First-principles data

crystal	space group	method	ΔEf [eV per atom]
ZrTiInAl	P4mm	r²SCAN	-0.4